{"compound": "Ca₄AuO₅", "space_group": "I4/m, tetragonal", "method": "PBEsol+D3", "remark": "doubtful: it includes the strain energy of another functional's geometry", "formation energy [eV/atom]": -2.43}
{"compound": "Zr2CrAg", "space_group": "P4/mmm", "method": "PBEsol", "formation energy [eV/atom]": 0.02}
{"compound": "TiRhCoCd", "space_group": "F-43m", "method": "PBEsol", "formation energy [eV/atom]": -0.30}
{"compound": "Ga6Al2Se5S3", "space_group": "P3m1", "method": "vdW-DF", "remark": "doubtful: it includes the strain energy of another functional's geometry", "formation energy [eV/atom]": -0.71}
{"compound": "PbMg₄S₃Se₂", "space_group": "Imm2, orthorhombic", "method": "PET-MAD-S 1.6 (machine-learned potential)", "formation energy [eV/atom]": -1.34}
{"compound": "MgSnSi₂O₇", "space_group": "C2, monoclinic", "method": "PBEsol", "formation energy [eV/atom]": -2.59}
{"compound": "Ti6Bi2P", "space_group": "P-62m", "method": "MACE-MPA-0 (machine-learned potential)", "formation energy [eV/atom]": -0.51}
{"compound": "UCo₄Sn", "space_group": "F-43m, cubic", "method": "r2SCAN", "formation energy [eV/atom]": 0.09}
{"compound": "RuPdSb", "space_group": "F-43m, cubic", "method": "PBEsol", "formation energy [eV/atom]": -0.02}
{"compound": "Ag₂MnSnS₄", "space_group": "I-4, tetragonal", "method": "optB88-vdW", "remark": "doubtful: it includes the strain energy of another functional's geometry", "formation energy [eV/atom]": -0.45}
{"compound": "NaBrF2", "space_group": "R-3m", "method": "PBEsol", "formation energy [eV/atom]": -1.75}
{"compound": "Sc₄AsS₃", "space_group": "I4/mmm, tetragonal", "method": "SOGGA", "remark": "doubtful: it includes the strain energy of another functional's geometry", "formation energy [eV/atom]": -1.83}
{"compound": "YZnIn₂", "space_group": "P4/nmm, tetragonal", "method": "PBEsol", "formation energy [eV/atom]": -0.36}
{"compound": "IrGe₄", "space_group": "P3₁21, trigonal", "method": "PBEsol", "formation energy [eV/atom]": -0.22}
{"compound": "Ag₆SbPS₆", "space_group": "R3, rhombohedral", "method": "PET-OMAD-S (machine-learned potential)", "formation energy [eV/atom]": -0.11}
{"compound": "AgHg₂AlSe₄", "space_group": "I-42m, tetragonal", "method": "PET-OMat-S (machine-learned potential)", "formation energy [eV/atom]": -0.41}